Calculated properties

Task: estimate the r2SCAN+rVV10 result for cubic calcium oxide (100) covered by cubic iron rhodium (100).
Answer: closest atomic contact across the interface 2.26 Å and interfacial dipole energy 1.94 eV

Task: estimate the r2SCAN+rVV10 result for cubic sodium fluoride (100) covered by orthorhombic SrSn (111).
Answer: closest atomic contact across the interface 2.46 Å and interfacial dipole energy 1.44 eV